First-principles data

According to rev-vdW-DF2, solid In(C6H14PSe2)3 (C6H14PSe2 has SMILES CC(C)P(=[Se])([Se-])C(C)C) (molecular crystal, space group P21/c, 4 formula units per primitive cell, hypothetical packing copied from the Ga analogue) has a mean bond length ⟨d(In–Se)⟩ of 2.665 angstrom, a minimum intermolecular C–H distance of 2.64 angstrom, a closest approach of hydrogen atoms in different molecules of 2.20 angstrom, a minimum intermolecular Se–H distance of 2.93 angstrom and a minimum intermolecular In–C distance of 4.37 angstrom.